Computed values

crystal & space group & case & method & remark & result \\
\hline
MnTa & #221 & (110) facet, 8.6 Å slab & optPBE-vdW & - & net magnetic moment 0.33 μB/atom \\
TlAsSe₃ & P2₁ & (100) facet, film thickness 19.1 Å & DFT-LDA & doubtful: it includes the strain energy of another functional's geometry & surface energy 0.35 J/m2 \\
Cs$_{5}$Br$_{3}$I$_{2}$ & #12 & neutral interstitial fluorine atom, supercell of 30 atoms & vdW-DF2 & - & net spin moment of the cell 0.907 μB; largest spin moment on one atom 0.099 μB \\
AlBP$_{2}$ & #31 & neutral phosphorus vacancy (4-fold site), 32-atom cell, chemical potentials of the pure elements & HSE06 hybrid DFT & doubtful: it includes the strain energy of another functional's geometry & formation energy 2.41 eV \\
Sr$_{2}$Si$_{3}$ & #63 & - & LAK & - & density of states within about 0.4 eV of the Fermi level 0.422 states/eV per atom \\
WTa$_{2}$Zr$_{2}$C$_{5}$ & #12 & neutral zirconium vacancy, supercell of 30 atoms & r2SCAN meta-GGA & - & mean outward shift of the defect site's first shell of neighbours 0.051 Å; largest shift of a host atom 0.161 Å \\
NiCu$_{2}$AsS$_{4}$ & #121 & (100) facet, 7.8 Å slab & DFT (PBEsol) & - & density of states within about 0.2 eV of the Fermi level 0.532 states/eV per atom \\
NiTaHfSi$_{2}$ & #12 & (010) facet, 7.6 Å slab & r2SCAN meta-GGA & - & density of states within about 0.2 eV of the Fermi level 0.603 states/eV per atom \\
Pt2AuTe3 & P-3m1 & (0001) surface, 15.3 Å film & optB88-vdW & - & work function 4.97 eV \\
Sn$_{3}$Ni & #176 & (0001) facet, 7.9 Å slab & TM & doubtful: it includes the strain energy of another functional's geometry & surface energy 0.84 J/m2 \\
pyrochlore In$_{2}$Ge$_{2}$O$_{7}$ & - & gallium replacing germanium, 1-in-8 replacement & r2SCAN+rVV10 & - & net spin moment of the cell 1 μB; largest spin moment on one atom 0.074 μB \\
AuPdCa$_{2}$ & - & (010)-oriented film, ≈9-Å-thick layer with the outermost Au substituted by Zn, indices in the ordered crystal's lattice basis & HISS+SOC & - & theoretical band gap 0.00 eV \\
GaZn$_{2}$Ir$_{2}$ & #127 & neutral zinc vacancy, 30-atom cell, chemical potentials of the pure elements & r2SCAN+SOC & doubtful: it includes the strain energy of another functional's geometry & formation energy 1.49 eV \\
MoSrF$_{6}$ & #225 & neutral strontium vacancy, supercell of 32 atoms & r2SCAN meta-GGA & - & spin polarisation near the Fermi level 99.71 %; net spin moment of the cell 6 μB; largest spin moment on one atom 1.392 μB \\
Sc$_{5}$CN$_{4}$ & #87 & (001) facet, 4.5 Å slab & TM & - & work function 3.87 eV \\
PbCd3S4 & Cm & (010) surface, 10.5 Å film & DFT (PBEsol) & - & theoretical smallest direct gap 1.573 eV \\